First-principles data

According to PBEsol ΔSCF on r2SCAN+rVV10 geometries, a surface O atom (bonded to 2 Hf, and to B of the adsorbate; level with the adsorbate-free surface's top heavy atom) beside intact adsorbed BCl3 on bare monoclinic-phase HfO₂ (001) substrate (0.95 nm⁻² coverage) (remark: its lab check passed, but had no case like this; the surface is metastable, as it has a lower form; at best metastable, as a reacted form is lower; a bond of the surface opens) has a binding energy Eb of the oxygen 1s level with respect to the vacuum level of the surface without adsorbates (calibrated to one measured line) of 537.28 eV and an EB(O 1s) − EB(substrate O 1s) of 1.10 eV.
According to HSE06 ΔSCF on r2SCAN+rVV10 geometries, a surface O atom (bonded to O and 5 La; 3.5 Å below the adsorbate-free surface's top heavy atom) beside reacted F2 (split into 2 × F (on La)) on hydroxylated (0001) surface of hexagonal La₂O₃ with 10.0 OH groups per nm² (0.83 nm⁻² coverage) (remark: its lab check passed, but had no case like this; one of several forms of this termination; the surface is metastable, as it has a lower form; other products may be lower; a little less sure, as it converged slowly) has a binding energy Eb of the oxygen 1s level with respect to the vacuum level of the surface without adsorbates (calibrated to one measured line) of 535.17 eV.
According to PBEsol ΔSCF on r2SCAN+rVV10 geometries, a surface O atom (bonded to H and Al, and to Zr of the adsorbate; 0.1 Å below the adsorbate-free surface's top heavy atom) beside the adsorbed product of the step O-H* + ZrCp(NMe2)3 → O-Zr(C5H5)(NMe2)2* + HNMe2 on hydroxylated α-Al2O3(0001), with 5.1 terminal OH and 5.1 bridging OH per nm² (coverage 0.73 per nm²) (remark: its lab check passed, but had no case like this; the product may have lower forms) has a binding energy Eb of the oxygen 1s level with respect to the vacuum level of the surface without adsorbates (calibrated to one measured line) of 538.62 eV and an EB(O 1s) − EB(substrate O 1s) of 2.11 eV.
At the r2SCAN ΔSCF on r2SCAN+rVV10 geometries level, an O atom (in C13H17O4Zr; bonded to C and Zr; accepting 2 H bonds from O) of the adsorbed product of the step O-Zr(MeCp)2(OMe)* + O3 → O-Zr(MeCp)(OMe)(MeCpO3)* (earlier: Zr(MeCp)2Me(OMe) binds at O-H and loses Me as CH4) on (101) surface of α-cristobalite SiO₂ with a single-silanol density of 4.9 nm⁻² (0.61 nm⁻² coverage) (remark: its lab check passed, but had no case like this; the product may have lower forms) shows a binding energy Eb of the oxygen 1s level with respect to the vacuum level of the surface without adsorbates (calibrated to one measured line) of 537.76 eV, an EB(O 1s) − EB(substrate O 1s) of -0.21 eV, an initial-state component of the O 1s binding energy shift with respect to the substrate line of 0.65 eV and a final-state contribution to the O 1s core-level shift relative to the substrate peak of -0.86 eV.
At the PBEsol ΔSCF on r2SCAN+rVV10 geometries level, a surface O atom (bonded to Zn, and to Sn of the adsorbate; 0.7 Å above the adsorbate-free surface's top heavy atom) beside the adsorbed product of the step O-SnMe(NMe2)2* + H2O → O-SnMe(NMe2)(OH)* + HNMe2 (earlier: SnMe(NMe2)3 binds at O-H and loses NMe2 as HNMe2) on hydroxyl-covered wurtzite-type ZnO(0001) bearing 5.6 bridge-bonded OH groups per square nanometer (0.92 nm⁻² coverage) (remark: its lab check passed, but had no case like this; the slab has an unscreened polarization field; the slab's own field lowers the top's lines by roughly 0.2 eV against the substrate's; the product may have lower forms) shows a binding energy Eb of the oxygen 1s level with respect to the vacuum level of the surface without adsorbates (calibrated to one measured line) of 532.30 eV and an EB(O 1s) − EB(substrate O 1s) of -1.23 eV.
At the PBEsol ΔSCF on r2SCAN+rVV10 geometries level, a surface O atom (bonded to 3 Zr, and to Si of the adsorbate; 0.1 Å below the adsorbate-free surface's top heavy atom) beside intact adsorbed SiH2I2 on bare monoclinic ZrO2(-111) (coverage 0.75 per nm²) (remark: its lab check passed, but had no case like this; partly dissociated, with a bond stretched by over 18%; at best metastable, as a reacted form is lower) shows a binding energy Eb of the oxygen 1s level with respect to the vacuum level of the surface without adsorbates (calibrated to one measured line) of 536.58 eV and an EB(O 1s) − EB(substrate O 1s) of 1.24 eV.